Calculated properties

ilmenite LiNbO3, Cu interstitial defect (Cu_i)
functional: r²SCAN
binding energy of an extra copper atom to the host lattice: -2.96 eV
lattice volume expansion due to a single copper interstitial: 17.3 Å3
difference in total cell magnetic moment (with minus without one interstitial Cu atom): 1 μ_B

MgMo2O7 (P21/c)
functional: r²SCAN+U, scaled to measurement
remark: relaxed in a mixed state, so perhaps too high
Eem(Mn²⁺) from r²SCAN+U: 1.76 eV

LiU3O8 (Amm2, No. 38)
functional: HSE
maximum on-site magnetic moment: 0.88 μ_B
magnetization: 0.00 T
min(E_non-FM) − EFM: -5 meV per magnetic atom

Zr5Ge4 (Pnma), (010) surface
functional: r²SCAN
WF: 4.8 eV